formula	symmetry	system	method	remark	result
Ga2O3 with an amorphous structure	-	O atom (of a hydroxyl; neighbours Ga at 1.96 Å (which has 4 O), Ga at 2.15 Å (6 O), Ga at 2.25 Å (5 O); H at 0.979 Å; 0.98 Å from the defect) at interstitial H (charge +1; as a hydroxyl; nearest metals Ga at 2.5 Å, Ga at 2.7 Å, Ga at 2.8 Å, Ga at 2.8 Å and Ga at 2.8 Å)	r²SCAN with half a core hole	such values missed their lab check; a learned potential made the glass	E_onset(with defect) − E_onset(without defect) for the same atom's O K-edge absorption 1.95 eV; O K-edge NEXAFS centroid shift referenced to the same atom without the defect 1.17 eV
1212-type Cu2CaSr2TlO7	-	r2SCAN structure	LAK + Boltzmann transport with a constant mean free path	the same calculation in r2SCAN missed its lab check; so anisotropic that a polycrystal's value can lie far from the mean; numerically unsure, as it hardly conducts in one direction	Hall carrier concentration nH at 295 K (from the magnitude of the mean RH) 0.604 ×10²² cm⁻³
non-crystalline In–Ga–Zn oxide with [In]:[Ga]:[Zn] = 2:2:1	-	O atom (neighbours Zn at 1.98 Å (which has 4 O), In at 2.11 Å (5 O), Zn at 2.12 Å (5 O), In at 2.27 Å (6 O)), defect-free, quenched sample 4	LAK ΔSCF on r²SCAN geometries	not checked against measurements; a learned potential made the glass	O 1s core-level binding energy shift relative to the O average in the defect-free film -0.76 eV
isolated neutral Ca–Hg atom pair	-	lowest electronic state found, head-on collision, by centre-of-mass energy	scalar-relativistic MP2	not checked against measurements	distance of closest approach r0 at E = 1 eV 2.520 Å; distance of closest approach r0 at E = 3 eV 2.197 Å; distance of closest approach r0 at E = 10 eV 1.800 Å; distance of closest approach r0 at E = 30 eV 1.458 Å; distance of closest approach r0 at E = 100 eV 1.133 Å
a-InGaZnO4 (cooling rate 3 K/ps)	-	O atom (bonded to 1 In, 2 Ga and 1 Zn; 3.76 Å from the defect) at an O vacancy (charge 0; the missing O was bonded to 3 Ga; nearest metals Ga at 1.7 Å, Ga at 1.9 Å, Ga at 2.4 Å, Ga at 2.8 Å and Zn at 3.3 Å)	HSE06 on r²SCAN geometries	such values missed their lab check; a learned potential made the glass	¹⁷O quadrupole coupling C_Q (eQV_zz/h) -3.62 MHz
the reaction Al(C2H5)3* → Al(C2H5)2* + C2H5* on Al/Ni-terminated NiAl(110) precovered with 12.8 Al per nm²	-	0.94 nm² cell	optB88-vdW//rev-vdW-DF2	the same calculation in rev-vdW-DF2 missed its lab check on clean surfaces' barriers; an adsorbed state may be short-lived; no saddle, as the path falls straight to the products; the top lies below the separated reactants or products	ΔE_max of the proposed path vs. adsorbed reactant -0.01 eV
amorphous indium-gallium oxide (1:1 In:Ga)	-	Ga atom (bonded to 5 O; to 4 O without the defect; 3.80 Å from the defect) at an O vacancy holding one H (charge +1; as H on metal; the missing O was bonded to 2 In and 1 Ga; nearest metals In at 1.8 Å, In at 2.0 Å, Ga at 2.8 Å, In at 3.6 Å and Ga at 3.7 Å)	r²SCAN	not checked against measurements; a learned potential made the glass; includes a lasting rearrangement of the glass; without the cell's charged background, about 0.2 eV higher per unit of positive charge; with the core hole its sign may differ	initial-state contribution to the Ga 1s binding energy shift from the average over Ga atoms in the defect-free film -0.06 eV; initial-state gallium 1s core-electron binding energy minus that of the same atom without the defect -0.12 eV
hydroxylated bixbyite In2O3(111) with 3.4 bridging OH/nm²	-	reaction O-H* + HfCl4 → O-HfCl3* + HCl (first ligand exchange), 1.78 nm² cell	r²SCAN+rVV10	not checked against measurements; other bonds change too	reaction energy ΔE, separated reactants → separated products -1.00 eV; energy change from separated reactants to products still adsorbed on the surface -1.39 eV; desorption energy of the gaseous product 0.39 eV
CH3CHOH(a) → CH3CHO(a) + H(a) on the Ru(0001) facet	-	-	r²SCAN+rVV10//rev-vdW-DF2	not checked against measurements	ΔE_rxn (species adsorbed separately) -0.54 eV
Al-terminated Al3Ti(110) surface with one Al atom at 1.1 Å depth replaced by Ag	-	-	rev-vdW-DF2	-	z(Ag) − z(top atoms of clean surface) -1.00 Å; Ag displacement from the ideal lattice site 0.11 Å; closest silver–aluminum contact distance 2.71 Å; closest silver–titanium contact distance 2.82 Å; Bader effective charge of Ag -1.20 e; greatest distance moved by a host atom 0.10 Å
S-doped GaN (P63mc, 2.08% of N sites substituted, 9.2×10²⁰ cm⁻³)	-	periodic array of neutral dopants, at the undoped r2SCAN lattice, no spin-orbit coupling	TASK on r²SCAN geometries	not checked against measurements	M_rms·V_cell for dopant scattering of electrons (q = 0.61 Å⁻¹, states 1.21 eV from Ec) 44 eV Å³
an O vacancy with added Cl near the interface of amorphous SiO2 on amorphous InGaZnO4 (model 2)	-	1.2 Å into the amorphous InGaZnO4 from interface 1	HISS	one site in one model; shallow levels aren't counted	thermodynamically stable charge state for all Fermi levels in the gap of amorphous InGaZnO4 1 e
non-crystalline In–Ga–Zn oxide with [In]:[Ga]:[Zn] = 5:1:6	-	Zn atom (bonded to 4 O; 3.26 Å from the defect) at an O vacancy (charge +2; the missing O was bonded to 2 In and 1 Ga; nearest metals In at 2.2 Å, Ga at 2.5 Å, Zn at 3.2 Å, Zn at 3.3 Å and In at 3.3 Å)	HSE06 on r²SCAN geometries	such values missed their lab check; a learned potential made the glass; includes a lasting rearrangement of the glass	C_Q(⁶⁷Zn) -16.2 MHz
the gas-phase dissociation SiF(OH)3 → Si(OH)3 + F	-	-	ωB97M-V//ωB97X-D3(BJ)	not checked against measurements	bond dissociation energy at 0 K 7.06 eV
clean Ge(100)-p(2×2) with buckled dimers	-	surface Ge atom (bonded to 4 Ge, and to Mo of the adsorbate; 1.8 Å below the adsorbate-free surface's top heavy atom) beside the adsorbed product of the step MoO2Cl2 → MoO2Cl* + Cl*, coverage 0.78 per nm²	PBEsol ΔSCF on r²SCAN+rVV10 geometries	its lab check passed, but had no case like this; a 3p hole stands in for the 3d one; the product may have lower forms	Ge 3d5/2 binding energy (referenced to the vacuum level of the adsorbate-free surface, calibrated to one measured line) 33.80 eV; Ge 3d5/2 core-level shift with respect to the substrate line -0.02 eV
gaseous ScOCl	-	name: chlorooxoscandium	B2GP-PLYP-D3(BJ)//ωB97X-D3(BJ)	not checked against measurements	vertical IE 10.51 eV; adiabatic IP 9.82 eV; EA_v 1.24 eV; AEA 1.37 eV; vertical electron detachment energy of the anion 1.40 eV
interstitial H2 in amorphous Ga-Zn-O (Ga:Zn = 1:2)	-	-	HSE06 (relaxed in HSE06)	a learned potential made the glass; not checked against measurements	standard deviation over void-adjacent sites of the lowest single-step barrier for H2 dissociation into a metal-bound H and a hydroxyl in charge state 0 0.20 eV; site-to-site standard deviation of the lowest activation energy for a single H2 hop (sites beside voids, charge 0) 0.32 eV
substitutional Cl on the Se site in freestanding 2H-WSe2 monolayer	-	-	HSE06	such sites, shapes and spins missed their lab check	total magnetic moment (spin only) in charge state +1 0.0 μB; Cl–W bond length to the nearest neighbor (q = +1) 2.45 Å; Cl Bader charge, charge state +1 -0.58 e; total magnetic moment (spin only) in charge state 0 1 μB; Cl–W bond length to the nearest neighbor (q = 0) 2.48 Å; Cl Bader charge, charge state 0 -0.60 e
α-quartz silica	P3221	complex of an As dopant on a Si site and a P dopant on a Si site (As_Si–P_Si), charge -1, spin 1/2, about C1 symmetry, nucleus: O with 1 Si at 1.58 Å and 1 As at 2.07 Å, 2.07 Å from the atom with the most spin	r²SCAN on HSE06 geometries	this charge is never the stable one; the sign means little, as η is near 1	CQ(¹⁷O) 2.50 MHz
elementary step AlH(CH3)2Cl* → Al(CH3)2Cl* + H* at the Al/Rh-terminated (110) surface of RhAl	-	-	harmonic transition-state theory on r²SCAN+rVV10//rev-vdW-DF2	the same calculation in rev-vdW-DF2 missed its lab check on barriers; a bond is so stretched that an adsorbate may be little more than its pieces	log10(k1/s⁻¹), forward step, T = 200 °C 12.7; log10(k1/s⁻¹), forward step, T = 300 °C 12.7; log10(k1/s⁻¹), forward step, T = 400 °C 12.8
half-reaction [TeO(OH)5]⁻(aq) + 2 H⁺(aq) + 2 e⁻ → [TeO2(OH)]⁻(aq) + 3 H2O	-	-	PBE0-D3(BJ)/SMD//B3LYP-D4 with no outer waters	the same calculation in ωB97M-V/SMD missed its lab check; the method's mean absolute error on like measurements is 0.38 V	standard electrode potential relative to the standard hydrogen electrode (SHE) 1.04 V
β-silicon nitride	P63/m	Rh interstitial (Rh_i), net spin 0 μB at charge -1 and 1 μB at charge -2	HSE06	one charge is never the lowest (negative U)	mass-weighted structural difference ΔQ = (Σ mi ΔR_i²)^½ between charge states -1 and -2 2.31 amu^½ Å; maximum atomic displacement between charge states -1 and -2 0.17 Å
3R-indium monoselenide	-	N dopant on a Se site (N_Se), on the 3a site with 3 In neighbours at a mean 2.65 Å	r²SCAN+rVV10	-	number of unpaired electrons per defect of charge 0 1; number of unpaired electrons per defect of charge -1 0.0; local magnetic moment on the N atom in charge state 0, within its PAW sphere 0.29 μB
P-doped silica glass (PSG, atomic P/Si = 1/8, Si32P4O74 supercell)	-	one Xe atom, at one cell's bottleneck, in a ring of 8 Si and 8 O atoms, centred 1.81 Å from the nearest atom of the undisturbed glass, closest contact Xe to O 2.74 Å	transition-state theory on r²SCAN+rVV10	not checked against measurements; the glass is a bond-switching model; uncertain by an order of magnitude or more; a real film may be far more permeable	decadic logarithm of the gas permeability coefficient in mol·m⁻¹·s⁻¹·Pa⁻¹ for that cell at infinite dilution and 25 °C -59.5; decadic logarithm of the gas permeability coefficient in mol·m⁻¹·s⁻¹·Pa⁻¹ for that cell at infinite dilution and 200 °C -42.8; decadic logarithm of the gas permeability coefficient in mol·m⁻¹·s⁻¹·Pa⁻¹ for that cell at infinite dilution and 400 °C -34.3; decadic logarithm of the gas permeability coefficient in mol·m⁻¹·s⁻¹·Pa⁻¹ for that cell at infinite dilution and 900 °C -25.7
gaseous Hf(NEtMe)4⁻	-	doublet, anion of: tetrakis(ethylmethylamido)hafnium (TEMAH)	ωB97X-D3(BJ)	more diffuse functions might bind the anion more; the ion is at best metastable	smallest hafnium–nitrogen internuclear separation (central atom to ligand) 2.114 Å; longest center-to-ligand Hf–N distance 2.142 Å; N-Hf-N bond angle (min.) 96 °; maximum N–Hf–N valence angle 137 °
4H-SiC with SiO2 films on its polar faces (model 3)	-	C atom (bonded to 1 F at 1.43 Å and 3 Si at 1.88 to 1.90 Å; bonded to the added F; 0.8 Å into the 4H-SiC from the interface at the C face (000-1) of 4H-SiC) at a C dangling bond (backed by three Si) with added F (charge -2; 0.1 Å into the 4H-SiC from the interface at the C face (000-1) of 4H-SiC) in a stack	r²SCAN ΔSCF on HSE06 geometries	atoms' shifts narrowly missed their lab check; one small model of the interface	C 1s CLS vs. the same atom with the defect absent 0.67 eV
fcc copper	-	-	RPBE + Boltzmann transport	-	carrier mean free path of the electrons at 295 K, as the ρλ product over the electron-phonon resistivity 37.0 nm; current-weighted average mean free path of electrons at 295 K 38.1 nm
gas-phase TaCl4 fragmenting into TaCl3 and atomic chlorine	-	-	PBE0-D3(BJ)//ωB97X-D3(BJ)	not checked against measurements; a ground state's spin is unsure	bond dissociation energy at 0 K 4.41 eV
gas-phase reaction TiCl3(SH) → TiCl3 + SH	-	-	ωB97M(2)//PBE0-D3(BJ)	not checked against measurements	ΔH_diss(298 K) of the bond 277.9 kJ/mol
SiCl3F adsorbed on Si-terminated C49-TiSi2(021) (axes a < c < b)	-	-	rev-vdW-DF2	-	change in zero-point energy upon adsorption 0.02 eV; net atoms-in-molecules (AIM) charge of the adsorbate -0.05 e; adsorbate-induced work function change, one adsorbate per 1.36 nm² 0.11 eV; harmonic ν_max of the adsorbate 898 cm⁻¹
PbZrO3 crystallized in a perovskite lattice	-	stress-free, space group R3c, pseudocubic axes a ≤ b ≤ c	LDA	the same calculation in PBEsol on the r2SCAN+rVV10 structure missed its lab check	ion-clamped dielectric constant in the a direction 6.28; optical dielectric constant along the b axis 6.29; high-frequency relative permittivity parallel to the c axis 6.29
gaseous RuI2	-	name: ruthenium diiodide	ωB97M-V without VV10//ωB97X-D3(BJ)	-	dipole moment μ 0.00 D